Ca1 Fe2 O6 Si1 in Cc, monoclinic by PBE+U → net magnetic moment 0.00 μB per atom
S6 Sn1 Ta1 V1, 2D sheet by LDA → net magnetic moment 0.08 μB per atom